At the r2SCAN level, a Ga atom (neighbours O at 1.83, 1.84 and 1.87 Å; H at 1.65 Å; nearest metal Zn at 3.10 Å; 1.65 Å from the defect) at an O vacancy holding one H (charge +1; as H on metal; the missing O was bonded to 1 Ga and 2 Zn; nearest metals Ga at 1.9 Å, Zn at 2.1 Å, Zn at 2.2 Å, Zn at 3.0 Å and Ga at 3.0 Å) in a-InGaZnO4 at a low density of 5.24 g/cm³ (remark: not checked against measurements; a learned potential made the glass; includes a lasting rearrangement of the glass; without the cell's charged background, about 0.2 eV higher per unit of positive charge; with the core hole its sign may differ) shows an initial-state Ga 1s core-level binding energy shift relative to the Ga average in the defect-free film of 0.57 eV and a Ga 1s BE shift (initial state only, same atom, defective minus pristine) of 0.66 eV. At the r2SCAN level, a Ga atom (with a share of the trapped electrons; neighbours O at 1.87 and 1.91 Å; H at 1.66 Å; nearest metal Ga at 2.41 Å; 1.66 Å from the defect) at an O vacancy holding one H (charge -1; as H on metal; the missing O was bonded to 4 Ga; nearest metals Ga at 1.9 Å, Ga at 2.1 Å, Ga at 2.2 Å, Ga at 2.3 Å and Ga at 3.2 Å) in non-crystalline Ga2O3 (remark: not checked against measurements; a learned potential made the glass; metals trap two of the electrons, and in HSE06 such forms are almost never as stable as charge +1; without the cell's charged background, about 0.2 eV higher per unit of positive charge; with the core hole its sign may differ) shows an initial-state Ga 1s core-level binding energy shift relative to the Ga average in the defect-free film of 0.07 eV and a Ga 1s BE shift (initial state only, same atom, defective minus pristine) of 0.15 eV. According to r2SCAN, a Ga atom (bonded to 4 O; 2.84 Å from the defect) at an O vacancy (charge +2; the missing O was bonded to 2 In, 1 Ga and 1 Zn; nearest metals Zn at 2.5 Å, In at 2.8 Å, Ga at 2.8 Å, In at 3.3 Å and In at 3.5 Å) in amorphous In-Ga-Zn-O (In:Ga:Zn = 3:2:1) (remark: not checked against measurements; a learned potential made the glass; includes a lasting rearrangement of the glass; without the cell's charged background, about 0.2 eV higher per unit of positive charge; with the core hole its sign may differ) has an initial-state Ga 1s core-level binding energy shift relative to the Ga average in the defect-free film of 0.44 eV and a Ga 1s BE shift (initial state only, same atom, defective minus pristine) of 0.51 eV. According to r2SCAN, a Ga atom (bonded to 4 O; 3.31 Å from the defect) at interstitial H (charge -1; as a hydroxyl; nearest metals Ga at 2.4 Å, In at 2.6 Å, Ga at 2.6 Å, In at 3.0 Å and Zn at 3.1 Å) in amorphous In-Ga-Zn oxide (In:Ga:Zn = 2:3:1) (remark: not checked against measurements; a learned potential made the glass; metals trap two of the electrons, and in HSE06 such forms are almost never as stable as charge +1; without the cell's charged background, about 0.2 eV higher per unit of positive charge; with the core hole its sign may differ) has an initial-state Ga 1s core-level binding energy shift relative to the Ga average in the defect-free film of 0.04 eV and a Ga 1s BE shift (initial state only, same atom, defective minus pristine) of -0.25 eV. According to r2SCAN, a Ga atom (bonded to 4 O; 2.88 Å from the defect) at interstitial H (charge +1; as a hydroxyl; nearest metals In at 2.6 Å, In at 2.7 Å, Ga at 2.8 Å, In at 2.8 Å and Ga at 2.9 Å) in a-InGaO (In:Ga = 1:1) (remark: not checked against measurements; a learned potential made the glass; without the cell's charged background, about 0.2 eV higher per unit of positive charge; with the core hole its sign may differ) has an initial-state Ga 1s core-level binding energy shift relative to the Ga average in the defect-free film of 0.40 eV and a Ga 1s BE shift (initial state only, same atom, defective minus pristine) of 0.15 eV. According to r2SCAN, a Ga atom (bonded to 5 O; 3.39 Å from the defect) (the lower in shift of 2 such) at interstitial H (charge +1; as a hydroxyl; nearest metals Ga at 2.5 Å, Zn at 2.7 Å, In at 2.8 Å, Ga at 3.4 Å and Ga at 3.4 Å) in amorphous In-Ga-Zn-O (In:Ga:Zn = 1:3:2) (remark: not checked against measurements; a learned potential made the glass; without the cell's charged background, about 0.2 eV higher per unit of positive charge; with the core hole its sign may differ) has an initial-state Ga 1s core-level binding energy shift relative to the Ga average in the defect-free film of 0.16 eV and a Ga 1s BE shift (initial state only, same atom, defective minus pristine) of -0.01 eV.